amorphous InGaZnO4, O atom (neighbours Ga at 1.91 Å (which has 4 O), Ga at 1.94 Å (4 O), In at 2.20 Å (5 O), Zn at 2.24 Å (4 O); 3.59 Å from the defect) at an O vacancy (charge 0; the missing O was bonded to 1 In, 1 Ga and 2 Zn; nearest metals Ga at 1.7 Å, Zn at 1.8 Å, Zn at 2.3 Å, In at 2.4 Å and Zn at 3.2 Å), 1 eV broadening, energy scale calibrated to ZnO's measured peak by r2SCAN with a full core hole (remark: such values missed their lab check; a learned potential made the glass) => O K-edge absorption threshold (taken at a cross-section of 0.25 Mb) 532.79 eV, center of mass of the O K-edge XAS spectrum between 528 and 548 eV 538.43 eV, O K-edge NEXAFS peak position (1st of 3) 534.6 eV, hν at the 2nd of 3 O K-edge absorption maxima 538.4 eV, O K-edge absorption peak energy (3rd of 3 peaks) 544.6 eV